Calculated properties

Y3NiIn2Ga3 [P-62m] was studied in MACE-MPA-0 (machine-learned potential) (remark: without LO-TO splitting), where its highest-frequency Γ mode without LO–TO splitting equals 171 cm⁻¹.
ZrWGe [Pnma] was studied in SevenNet-0 (machine-learned potential) (remark: doubtful: it relaxed to a cell whose proportions differ from the given one's by over 8%; without LO-TO splitting), where its highest-frequency Γ mode without LO–TO splitting equals 246 cm⁻¹.
Hf3CSb [Cmcm] was studied in DFT (PBEsol) (remark: without LO-TO splitting), where its highest-frequency Γ mode without LO–TO splitting equals 606 cm⁻¹.
ordered In0.8Ga0.2As0.2Sb0.8 [I-4m2] was studied in DFT (PBEsol) (remark: without LO-TO splitting), where its highest-frequency Γ mode without LO–TO splitting equals 206 cm⁻¹.